Simulation summary

formula  symmetry  functional  result
Al2Cu2NbTa(013) slab  Amm2, No. 38  DFT-r2SCAN  surface energy 2.31 J/m2
N32Ti15Zn17  P1, No. 1  DFT-r2SCAN  energy of formation -0.95 eV/atom
KN2V  C2/c, No. 15  DFT-r2SCAN  density 2.88 g/cm³; energy above competing phases 19 meV/atom; cohesive energy 4.70 eV/atom
Al2LiNi  Fm-3m, No. 225  DFT-r2SCAN  bulk modulus 114 GPa